DFT results

Formula  Case  Functional  Remark  Minimum H–O interatomic distance in charge state +1 [Å]  Minimum H–Nb interatomic distance in charge state -1 [Å]
alpha-niobium dioxide  H<sub>i</sub> center  r²SCAN  this charge state isn't settled  0.98  1.85